Computed values

Crystal, Symmetry, Case, Functional, Remark, ²⁷Al isotropic hyperfine coupling constant [MHz], ²⁷Al anisotropic hyperfine constant b (A∥ = a + 2b) [MHz]
alpha-Al2O3, R-3c, "Hf on Al's site next to Zr on Al's site, charge -1, spin 1/2, about C1 symmetry, nucleus: Al with 6 O at 1.74 to 2.06 Å, 3.33 Å from the atom with the most spin, mean of 2 alike", HSE06, the isotropic part lacks core polarization, 18.8, 1.09